DFT results

Compound & Space group & Case & Functional & Work function [eV] \\
\hline
Ta$_{2}$WMo$_{2}$ & Fmm2, #42 & (0 1 0) surface, 6.8 Å film & r²SCAN+SOC & 4.81 \\
Ti$_{5}$Si & R32, #155 & (10-10) surface, 5.7 Å film & DFT-LDA & 3.36 \\
YPd$_{2}$Ga & - & slab model of the (100) surface, about 7 Å thick, with In for the outermost Ga & DFT (PBEsol) & 4.41 \\
CaAuCuGe$_{2}$ & I-4m2, #119 & (1 0 0) surface, 10.6 Å film & DFT-LDA & 4.14 \\
AgAl$_{3}$ & P4/nmm, #129 & (1 0 0) surface, 7.2 Å film & HSE06 hybrid DFT & 4.03 \\
Mg$_{2}$IrSi$_{2}$ & P4/mbm, #127 & (1 0 0) surface, 15.5 Å film & DFT (PBEsol) & 4.16 \\
CeGa$_{2}$ & P6/mmm, #191 & (11-20) surface, 4.2 Å film & vdW-DF2 & 4.19 \\
CaMg$_{5}$Ga$_{2}$ & Immm, #71 & (0 1 0) surface, 12.6 Å film & BEEF-vdW & 3.44 \\